Simulation summary

r²SCAN + transition-state theory with a kT/h prefactor run on an In dangling bond (backed by two P and one O) near the interface of Al2O3 on In-terminated InP(001), 0.5 Å into the InP from interface 1, the upper cation-terminated (001) face of InP against Al2O3, total charge +1, reaction: In-H + H in a bond of the channel → bare In + H2 (remark: one path at one site in one model; the bonds that change differ from those named; an end point may not be fully relaxed; not checked against measurements) finished: log10 k_r (s⁻¹, ZPE-corrected, T = 125 °C) = -0.1, log10 k_r (s⁻¹, ZPE-corrected, T = 400 °C) = 5.4
DD-PBE0 run on N_O defect in amorphous Ga2O3, at an O site originally bonded to Ga at 1.81 Å, Ga at 1.89 Å, Ga at 1.90 Å (remark: a learned potential made the glass; not checked against measurements, and a related check on crystals missed; one site in one model) finished: transition level (+1/−1) below E_c = 1.92 eV, transition level (+1/−1) above E_v = 3.05 eV
LDA run on wurtzite AlN with Y on 33.3% of the cation sites, (0001) film at +3% biaxial strain, one quasi-random Al32Y16N48 cell, single domain (remark: the same calculation in r2SCAN+rVV10 missed its lab check) finished: d33,f along the film normal = 14.75 pm/V
PBE0-D3(BJ)//ωB97X-D3(BJ) run on cleavage of the Ru(OH)–O bond in gas-phase RuO(OH) (remark: not checked against measurements; a ground state's spin is unsure) finished: 0 K bond dissociation energy = 5.02 eV
ωB97M-V//r²SCAN+rVV10 run on hydroxylated α-cristobalite SiO2(101) with 4.9 single silanols per nm², reaction O-ZrCl3* + H2O → O-ZrCl2(OH)* + HCl (co-reactant's ligand exchange; following O-H* + ZrCl4 → O-ZrCl3* + HCl; the grafted Zr is bonded to one O and one OH of the surface), 1.63 nm² cell (remark: r2SCAN+rVV10 missed its lab check on barriers) finished: barrier height referenced to the adsorbed state = 1.01 eV, E_TS relative to separated reactants = 0.02 eV, E_a,rev (from adsorbed products) = 0.03 eV, energetic span of the reaction path, desorption included (largest rise from any state to a later one) = 1.26 eV
PBEsol ΔSCF on r²SCAN+rVV10 geometries run on fluorinated wurtzite ZnO(0001), with 5.6 bridging F per nm², surface Zn atom (bonded to 3 O and F; 1.3 Å below the surface's top heavy atom; one of 6 alike) (remark: its lab check passed, but had no case like this; the slab has an unscreened polarization field; its calibration, in a metal, may not carry over) finished: Zn 2p3/2 binding energy (referenced to the vacuum level, calibrated to one measured line) = 1026.96 eV
r²SCAN ΔSCF on r²SCAN+rVV10 geometries run on adsorbate-free Cu(111), Si atom (bonded to 3 C and Cl) of intact adsorbed SiMe3Cl, coverage 1.14 per nm² (remark: its lab check passed, but had no case like this; the hole is probably overscreened in this small cell) finished: Si 2p3/2 core-level binding energy relative to E_F (calibrated against one experimental peak) = 101.48 eV
optB88-vdW//rev-vdW-DF2 run on CH3O adsorbed on Rh(111), 1.01 nm² cell finished: average formation energy ΔE_form per adsorbed species at 7.9 adsorbates/nm², with gaseous CH4, H2O and H2 as references = 0.95 eV, average formation energy ΔE_form per adsorbed species at 8.9 adsorbates/nm², with gaseous CH4, H2O and H2 as references = 1.08 eV, average formation energy ΔE_form per adsorbed species at 9.9 adsorbates/nm², with gaseous CH4, H2O and H2 as references = 1.29 eV
rev-vdW-DF2 run on Mo(N(CH3)2)2 adsorbed on Si-terminated tetragonal MoSi2(112) precovered with 14.5 Si per nm², 1.65 nm² cell (remark: the surface itself rearranges; the search may have missed a lower arrangement of the layer) finished: d_min(Mo–Si), adsorbate Mo to surface Si = 2.39 angstrom, d_min(N–Si), adsorbate N to surface Si = 1.82 angstrom, longest intra-adsorbate Mo-N bond length = 2.37 angstrom, longest intra-adsorbate C-N bond length = 1.48 angstrom
HSE06//r²SCAN+rVV10 run on hydroxylated m-HfO2(001) [7.6 bridging OH nm⁻², 1.9 OH nm⁻² → Br], 1.05 nm² cell finished: E_HOMO of the slab's top half (vs. vacuum level) = -7.37 eV, conduction band edge of the slab's upper half on the absolute (vacuum) scale = -2.40 eV
rev-vdW-DF2 run on the reaction MoO(CH3)* → MoO* + CH3* on Mo(110) finished: transition-state Mo–C bond length for the bond being broken = 2.77 angstrom, abs(ν_imag) at the TS, rigid slab = 100 cm^-1, transition-state net Bader charge of the adsorbate = -1.22 e, ZPE correction to E_a,fwd = -0.04 eV
HSE06 on r²SCAN geometries run on InGaZnO4 (amorphous, low density, 4.75 g/cm³), In atom (bonded to 6 O; 2.53 Å from the defect) at interstitial H (charge +1; as a hydroxyl; nearest metals In at 2.5 Å, In at 2.6 Å, In at 2.7 Å, Zn at 2.9 Å and Ga at 3.2 Å) (remark: such values missed their lab check, which had only other elements; a learned potential made the glass) finished: ¹¹⁵In NMR quadrupolar coupling parameter C_Q = 250 MHz
scalar-relativistic CCSD(T) run on an isolated pair of neutral O and Sb atoms, lowest electronic state found, relative to the separate atoms (remark: not checked against measurements) finished: interaction energy at a separation of 1.1 Å = 40.04 eV, interaction energy at a separation of 1.2 Å = 21.73 eV, interaction energy at a separation of 1.3 Å = 10.33 eV, interaction energy at a separation of 1.4 Å = 3.452 eV, interaction energy at a separation of 1.5 Å = -0.526 eV, interaction energy at a separation of 1.6 Å = -2.679 eV
r2SCAN run on a-InGaZnO (In:Ga:Zn = 3:1:2), O atom (bonded to 2 In, 1 Ga and 1 Zn; to 1 In, 1 Ga and 1 Zn without the defect; 2.99 Å from the defect) at interstitial H (charge +1; as a hydroxyl; nearest metals In at 2.6 Å, In at 2.7 Å, In at 2.8 Å, Ga at 2.8 Å and In at 2.9 Å) (remark: not checked against measurements; a learned potential made the glass; without the cell's charged background, about 0.2 eV higher per unit of positive charge; with the core hole its sign may differ) finished: initial-state O 1s core-level shift (CLS) from the mean O binding energy in the defect-free film = 0.33 eV, initial-state O 1s core-level binding energy shift relative to the same atom in the defect-free structure = 0.32 eV
PBEsol run on rutile TiO2 with 1 Zr for Ti in 8 formula units, (001) film at +2% biaxial strain, space group P1, the ideal rutile cell's axes a ≤ b, single domain at 0 K and fixed strain (remark: the same calculation in r2SCAN+rVV10 missed its lab check; functionals disagree on how polar it is; the cell is polar, so this may be a frozen ferroelectric's response; undoped rutile TiO2 comes out much too soft) finished: lowest principal value of the static dielectric constant κ = 124, middle principal value of the diagonalised static permittivity tensor = 182, highest principal value of the static permittivity tensor = 225
ωB97M-V//ωB97X-D3(BJ) run on gas-phase ion-pair formation e⁻ + ZrCl4(NCMe) → ZrCl4⁻ + MeCN⁺ + e⁻, NCMe: acetonitrile (remark: not checked against measurements) finished: minimum energy thermochemically required for the reaction at 0 K = 10.90 eV